Simulation summary

r²SCAN+rVV10 predicts that Ga₄InP₃As₂ (space group R3m, no. 160) (+1% [11-20] uniaxial strain) has a strain energy per atom of 0.833 meV/atom and a uniaxial stress σ (positive in tension) of 1.201 GPa.
PET-MAD-S 1.6+D3(BJ) (machine-learned potential) gives Li2O (space group Fm-3m) (+2.4% biaxial strain in the (110) plane) a strain energy per atom of 6.060 meV/atom and a mean in-plane normal stress in the tension-positive convention of 5.022 GPa.
DFT-PBEsol predicts that ZrSiC₂ (space group P6₃mc, no. 186) ((0001) biaxial strain, ε_∥ = -2.25%, ε_⊥ = 0) has a strain energy per atom of 17.08 meV/atom and a mean in-plane normal stress in the tension-positive convention of -9.472 GPa.
SevenNet-l3i5+D3(BJ) (machine-learned potential) predicts that alpha-Bi₂Te₃ (-3% [11-20] uniaxial strain) has a strain energy per atom of 3.212 meV/atom and a uniaxial stress σ (positive in tension) of -1.017 GPa.
DFT-PBEsol predicts that LaSrPSe (space group R3m, no. 160) (under biaxial strain of +0.8% in the (0001) plane) has a strain energy per atom of 1.157 meV/atom and a mean in-plane normal stress in the tension-positive convention of 0.810 GPa.
DFT (LDA) gives AlB₃N₄ (space group P-43m, no. 215) (+3% [111] uniaxial strain) a strain energy per atom of 12.32 meV/atom and a uniaxial stress σ (positive in tension) of 19.24 GPa.
rigid-ion Morse (force field) predicts that Mg4ZnO5 (space group I4/m) (+0.5% biaxial strain in the (100) plane) has a strain energy per atom of 0.484 meV/atom and a mean in-plane normal stress in the tension-positive convention of 1.626 GPa.
DFT-r2SCAN gives ordered InTe₀.₅S₀.₅ (space group Pmn2₁, no. 31) (+2% [001] uniaxial strain) a strain energy per atom of 2.525 meV/atom and a uniaxial stress σ (positive in tension) of 1.349 GPa.
PET-OMat-S+D3(BJ) (machine-learned potential) gives Sn₃Si₂Ge (space group Imm2, no. 44) (under biaxial strain of -1.5% in the (001) plane) a strain energy per atom of 3.454 meV/atom and a mean in-plane normal stress in the tension-positive convention of -1.388 GPa.
GAM gives AgAlO2 (space group P63/mmc) (+0.75% biaxial strain in the (11-20) plane) a strain energy per atom of 1.155 meV/atom and a mean in-plane normal stress in the tension-positive convention of 2.411 GPa.
PET-OMAD-S (machine-learned potential) gives ordered Sn₀.₅Ge₀.₂₅Si₀.₂₅ (space group P3m1, no. 156) (under biaxial strain of -0.75% in the (11-20) plane) a strain energy per atom of 0.861 meV/atom and a mean in-plane normal stress in the tension-positive convention of -0.672 GPa.
DFT (LDA) predicts that TaAs (space group I4₁md, no. 109) ([001], [110] shear strain component = +1.5%) has a strain energy per atom of 1.049 meV/atom and a shear stress σ_s of 1.335 GPa.
MACE-MPA-0 (machine-learned potential) predicts that GaNiTi (space group P-62m, no. 189) (under biaxial strain of +0.5% in the (10-10) plane) has a strain energy per atom of 0.421 meV/atom and a mean in-plane normal stress in the tension-positive convention of 0.960 GPa.
MACE-MPA-0 (machine-learned potential) predicts that Sn₂Mg₂Sr (space group I4/mmm, no. 139) (+2.4% [110] uniaxial strain) has a strain energy per atom of 2.261 meV/atom and a uniaxial stress σ (positive in tension) of 1.026 GPa.
DFT-r2SCAN predicts that GeS₂ (space group P3₁21, no. 152) (under biaxial strain of +1.5% in the (0001) plane) has a strain energy per atom of 2.063 meV/atom and a mean in-plane normal stress in the tension-positive convention of 0.912 GPa.
PET-OMAD-S+D3(BJ) (machine-learned potential) predicts that GaIn₂TeSe₂ (space group P3m1, no. 156) (+0.8% [11-20] uniaxial strain) has a strain energy per atom of 0.228 meV/atom and a uniaxial stress σ (positive in tension) of 0.390 GPa.